DFT results

With PBEsol ΔSCF on r2SCAN geometries, we obtain for Zr substituting for Hf adjacent to S substituting for O in baddeleyite-type hafnium oxide (charge +2, on the O site with 3 Hf at 2.04 to 2.14 Å, atom: Zr with 6 O at 2.03 to 2.28 Å and 1 S at 2.50 Å, part of the defect) (remark: such values missed their lab check, which had only other elements) a Zr 3d core-level shift with respect to Zr_Hf in the 0 charge state of 0.27 eV.
Calculations on the etch step (*O)3Si(OCH3) + HF(g) + HF(g) → (*O)2SiF(OCH3) + *OH + HF(g) (HF breaking the Si-O back bond, with a second HF as the proton's relay) on α-cristobalite SiO<sub>2</sub>(101) with 4.9 × 10¹⁴ OCH<sub>3</sub> cm⁻² (cell area 1.63 nm²) with HSE06-D3(BJ)//r2SCAN+rVV10 yield a vacuum-referenced energy of the slab's lowest unoccupied state after reaction and desorption of any volatile product of -0.64 eV.